With r²SCAN, we obtain for MgRh2Ga2 in P4/mbm an orbital-resolved DOS at E_F for Rh 4d (eV⁻¹ per Rh atom) of 0.32, an orbital-resolved DOS at E_F for Ga 4s (eV⁻¹ per Ga atom) of 0.020 and an orbital-resolved DOS at E_F for Ga 4p (eV⁻¹ per Ga atom) of 0.22. Calculations on Pd₂RhTe₄ in C2/m with r²SCAN yield an orbital-resolved DOS at E_F for Pd 4d (eV⁻¹ per Pd atom) of 0.37, an orbital-resolved DOS at E_F for Rh 4d (eV⁻¹ per Rh atom) of 0.43, an orbital-resolved DOS at E_F for Te 5s (eV⁻¹ per Te atom) of 0.046 and an orbital-resolved DOS at E_F for Te 5p (eV⁻¹ per Te atom) of 0.49.